DFT-r2SCAN gives a neutral Fe vacancy defect (site 3 of 3) in Fe₃Co₄Ga (P4/mmm) (periodic cell with 32 atoms) a mean outward relaxation of the nearest neighbours around the defect of -0.004 Å and a displacement d_max of the most displaced host atom of 0.031 Å. DFT-r2SCAN gives a neutral La vacancy defect in La₂Ni₄AuSb₃ (P4̄m2) (periodic cell with 30 atoms) a mean outward relaxation of the nearest neighbours around the defect of -0.007 Å and a displacement d_max of the most displaced host atom of 0.160 Å. DFT-r2SCAN predicts that neutral antisite Au on the Cu sublattice in AuCu (Pmma) (periodic cell with 32 atoms) has a mean outward relaxation of the nearest neighbours around the defect of 0.051 Å and a displacement d_max of the most displaced host atom of 0.121 Å. DFT-r2SCAN predicts that a neutral Si vacancy defect (site 1 of 3) in Sr₂Pt₃PdSi₄ (P4̄m2) (periodic cell with 30 atoms) has a mean outward relaxation of the nearest neighbours around the defect of 0.101 Å and a displacement d_max of the most displaced host atom of 0.120 Å. DFT-r2SCAN gives a neutral Cu vacancy defect in Cs₄AuCuAs₂ (C2/m) (periodic cell with 32 atoms) a mean outward relaxation of the nearest neighbours around the defect of 0.083 Å and a displacement d_max of the most displaced host atom of 0.181 Å. DFT-r2SCAN predicts that neutral antisite As on the Ga sublattice (site 1 of 6) in Ga₈As₅Sb₃ (Pmm2) (periodic cell with 32 atoms) has a mean outward relaxation of the nearest neighbours around the defect of 0.122 Å and a displacement d_max of the most displaced host atom of 0.161 Å. r2SCAN+D3(BJ) predicts that neutral antisite S on the W sublattice in WSnS₄ (P3̄m1) (periodic cell with 48 atoms) has a mean outward relaxation of the nearest neighbours around the defect of 0.130 Å and a displacement d_max of the most displaced host atom of 0.203 Å. DFT-r2SCAN predicts that a neutral Cu vacancy defect in Cu₂Ni₃Ge₂ (R3̄m) (periodic cell with 28 atoms) has a mean outward relaxation of the nearest neighbours around the defect of 0.025 Å and a displacement d_max of the most displaced host atom of 0.289 Å.